Computed values

Q: What does r2SCAN+rVV10 give for the (010) surface of CdGaSbS (space group Pmn21)?
A: The surface energy σ is 0.5 J m-2.

Task: estimate the r²SCAN result for hexagonal NbP (space group P-6m2).
Answer: formation energy from the elements -1.1 eV per atom